formic acid (CH₂O₂) | r²SCAN+rVV10 | bulk modulus K 14 GPa
BaSr₂RhIn (space group P4/mmm, no. 123) | r2SCAN | d ln μ/d ln V of the magnetic moment μ 2.04 | bulk modulus (K) 30.8 GPa
V₄W₄Mo₅ (space group C2/m, no. 12) | r2SCAN | ΔEf -0.08 eV/atom
BaMg₃Zn (space group P2₁/m, no. 11) | r2SCAN (remark: elastically unstable) | elastic constant C44 17.7 GPa | elastic constant C55 8.9 GPa | elastic constant C66 3.5 GPa | elastic constant C15 1.3 GPa | elastic constant C25 1.6 GPa | elastic constant C35 -1.1 GPa